DFT results

formula  space group  method  bulk modulus B [GPa]
Ba₄YCuW₂O₁₂  P4/mmm  r²SCAN  130